{"formula": "AlCl3 adsorbed on Si(100)-(2×1), with one Br on each dimer atom", "case": "coverage 0.85 per nm², intact", "xc": "rev-vdW-DF2//r2SCAN+rVV10", "remark": "not checked against measurements", "E_ads (vs. ½ Al2Cl6) [eV]": 0.17}
{"formula": "lone N2 molecule on a substrate-free, pristine SiO2 sheet with the hexagonal bilayer structure", "xc": "HSE06-D3(BJ) on r2SCAN+rVV10 geometries", "remark": "r2SCAN+rVV10 missed its lab check on the few such cases measured", "physisorption energy (negative if bound) [eV]": -0.118, "energy in the potential well inside the pore with respect to the isolated gas species [eV]": 0.166}
{"formula": "adsorbed C atom on CoSi2(110) with mixed Co–Si termination", "case": "C coverage 1.2 atoms/nm², lowest-energy site", "xc": "RPBE on rescaled rev-vdW-DF2 geometries", "remark": "the same calculation in rev-vdW-DF2 missed its lab check on pure metals", "C adsorption energy relative to gas-phase CH4 − 2 H2 (negative = exothermic) [eV]": 2.64}
{"formula": "AlMe2Cl adsorbed on amorphous Al2O3 with 7.2 OH per nm²", "case": "molecular adsorbate, areal density 0.90 nm⁻²", "xc": "rev-vdW-DF2//r2SCAN+rVV10", "remark": "not checked against measurements; one small patch, and a learned potential made the glass; the surface is metastable, as it has a lower form; a bond of the surface opens", "ΔE_ads relative to ½ [Al(CH3)2Cl]2(g) [eV]": -1.30}
{"formula": "AlMe3 adsorbed on bare GaSb(110)", "case": "molecular adsorbate, areal density 0.63 nm⁻²", "xc": "ωB97M-V//r2SCAN+rVV10", "remark": "the same calculation in r2SCAN+rVV10 missed its lab check", "adsorption energy with respect to half a free trimethylaluminum dimer [eV]": -0.58}
{"formula": "atomic Cl on the stepped Ir(211) surface", "case": "1.4 Cl atoms/nm², most stable site", "xc": "RPBE on rescaled rev-vdW-DF2 geometries", "remark": "the same calculation in rev-vdW-DF2 missed its lab check on pure metals", "adsorption energy (Cl taken from gaseous HCl minus ½ H2, negative if exothermic) [eV]": -1.25}
{"formula": "AlMe3 adsorbed on AlN(0001), with NH2 on three in four of the top Al atoms and NH3 on the rest", "case": "molecular adsorbate, areal density 1.00 nm⁻²", "xc": "rev-vdW-DF2//r2SCAN+rVV10", "remark": "not checked against measurements; the slab has an unscreened polarization field", "adsorption energy with respect to half a free trimethylaluminum dimer [eV]": -0.50}
{"formula": "GaN(11-20) surface without adsorbates", "case": "reaction InCH3(g) → InCH3* (adsorption of a growth species), 1.14 nm² supercell", "xc": "rev-vdW-DF2//r2SCAN+rVV10", "remark": "not checked against measurements; includes a rearrangement of the surface", "adsorption energy E_ads (negative if bound) [eV]": -2.15}